Calculated properties

| crystal | system | functional | remark | band composition (share of the assigned motion) [%] |
|---|---|---|---|---|
| α-cristobalite SiO2(101) with 4.9 single silanols per nm² | band of the bend of CH bonded to two C and Ir (mixed with the rock of CH2 bonded to two C; the 7th highest in wavenumber of 8 such; one mode per cell) at the reacting site after the step O-H* + Ir(EtCp)(cod) → O-Ir(cod)* + EtCpH (cod = 1,5-cyclooctadiene), 1.6 nm² cell | r²SCAN+rVV10 | the product may have lower forms | 29 |